Formula; Space group; System; Theory; Result
(100)-oriented Cl4Cs2I2Pd surface; I4/mmm; thickness t = 4.0 Å; DFT-PBEsol; surface energy per unit area 0.15 J m-2
MoNbP3Ta; P3m1; N at the P position (N_{P}) (next to 3 Nb and 3 Ta), 1 out of 12; optB86b-vdW; DOS within ~0.4 eV of E_F 0.368 states/eV per atom
(100)-oriented CdSe2Zn surface; Pmn2_1; thickness t = 4.1 Å; DFT-HSE06; "⟨d_NN⟩ 2.436 Å; slab thickness between the outermost nuclei 2.606 Å; shortest nearest-neighbor distance 2.385 Å"
(100)-oriented GeLaPPd surface; P4/nmm; thickness t = 8.3 Å; DFT-PBEsol; DOS within ~0.2 eV of E_F 0.497 states/eV per atom